First-principles data

formula & system & theory & remark & result \\
\hline
Y$_5$Si$_3$ (0001)/GeS (100) interface & - & r2SCAN+rVV10 with HSE06 band edges & this method failed a lab check: a barrier's change between two metals on one substrate & electron barrier 0.96 eV; hole barrier 0.73 eV \\
crystalline Ir$_3$Re gate electrode on a-Al$_2$O$_3$ & - & r²SCAN & a learned potential made the glass; this method failed its lab check & effective work function 5.082 eV \\
Sb$_2$Se$_3$ (100)/IrP$_3$ (110) interface & - & r2SCAN+rVV10 with HSE06 band edges & - & valence offset (film less substrate) -1.01 eV; conduction offset (film less substrate) -0.37 eV \\
ScAl$_3$ (110)/ZnSiAs$_2$ (101) interface & - & r2SCAN+rVV10 with HSE06 band edges & this method failed a lab check: a barrier's change between two metals on one substrate & electron barrier 0.86 eV; hole barrier 0.84 eV \\
Ru (0001)/Sb$_2$Se$_3$ (100) interface & - & r2SCAN+rVV10 with HSE06 band edges & this method failed a lab check: a barrier's change between two metals on one substrate & electron barrier 0.91 eV; hole barrier 0.44 eV \\
MgGeAs$_2$ (110)/CdSiAs$_2$ (110) interface, fit 2 & - & r2SCAN+rVV10 with dielectric-dependent hybrid r2SCAN band edges & this method missed its lab check & valence offset (film less substrate) -0.09 eV; conduction offset (film less substrate) 0.06 eV \\
ScNi$_2$ (111)/BeO (11-20) interface & - & r2SCAN+rVV10 with HSE06 band edges & this method failed a lab check: a barrier's change between two metals on one substrate & electron barrier 4.30 eV; hole barrier 5.30 eV \\
Au (001)/SrF$_2$ (111) stack & - & r2SCAN+rVV10 with HSE06 band edges & - & electron barrier 4.46 eV \\
HfRu on InGaP2(110) & - & r2SCAN with HSE06 band edges & this method failed its lab check & electron barrier 0.67 eV; hole barrier 1.06 eV \\
ZnSe (110)/InP (110) interface & - & r2SCAN+rVV10 with dielectric-dependent hybrid r2SCAN band edges & - & valence offset (film less substrate) -0.62 eV \\
rhombohedral Ga$_2$O$_3$ (01-12)/GeAsSe (001) interface & - & r2SCAN+rVV10 with HSE06 band edges & - & valence offset (film less substrate) -1.16 eV; conduction offset (film less substrate) 1.20 eV \\
P4/mmm FePt(101) on R-3m MgB9N(0001) & - & r2SCAN+rVV10 & this method failed a lab check: work of separation & work of separation 4.23 J/m² \\
Hf$_2$Au on a SiGe (100) substrate & - & r2SCAN with HSE06 band edges & this method failed its lab check & electron barrier 0.52 eV; hole barrier 0.52 eV \\
GaAs0.6875Sb0.3125/AlAs0.75Sb0.25 on AlAs0.75Sb0.25(001) & - & HSE06 with spin–orbit coupling & - & electron barrier from the first layer into the second 0.249 eV; hole barrier from the first layer into the second 0.549 eV; calculated first layer's gap 0.821 eV; calculated second layer's gap 1.620 eV \\
hexagonal BN (0001) on single-layer MoSe$_2$ & - & r2SCAN+rVV10 & an idealized interface; this method failed its lab check & inverse interface capacitance with frozen ions 8.6 m²/F; added equivalent oxide thickness with frozen ions 3.0 Å \\
CaZr0.75Ti0.25O3/LaAl0.75In0.25O3 on LaAl0.75In0.25O3(001) & - & a dielectric-dependent hybrid with spin–orbit coupling & - & hole barrier from the first layer into the second -0.043 eV; calculated first layer's gap 5.071 eV; calculated second layer's gap 6.290 eV \\
Rh(001) on Ca-ended CaSnO3(010) (orthorhombic perovskite structure) & - & r2SCAN+rVV10 with HSE06 band edges & - & electron barrier 0.80 eV \\
PdPb2 on H-terminated diamond(001) & - & r²SCAN & - & interface energy 0.54 J/m² \\
cubic CuI (100) on ZnSnAs$_2$ (100), fit 3 & - & r2SCAN+rVV10 & - & shortest distance across 2.30 Å \\
Si0.65625Ge0.34375/Si on Si(001) & - & HSE06 with spin–orbit coupling & - & electron barrier from the first layer into the second -0.112 eV; hole barrier from the first layer into the second 0.359 eV; calculated first layer's gap 0.875 eV; calculated second layer's gap 1.123 eV \\
Ag$_2$O (110)/ThNiSn (110) interface & - & r2SCAN+rVV10 with HSE06 band edges & - & valence offset (film less substrate) -0.87 eV; conduction offset (film less substrate) -0.08 eV \\
Hf$_5$Sn$_3$ on a 3C-SiC (100) substrate & - & r²SCAN & - & interface energy 1.91 J/m² \\
Bi in place of Si at the interface of CoSi2(001) on Si(001), with half a plane of Co & 1.69×10¹⁴ per cm² & HSE & an idealized interface; the same calculation in r2SCAN failed its lab check & electron barrier 0.79 eV; hole barrier 0.37 eV \\
Pd (001)/corundum-type Al$_2$O$_3$ (0001) stack & - & r2SCAN+rVV10 & - & spacing 1.91 Å \\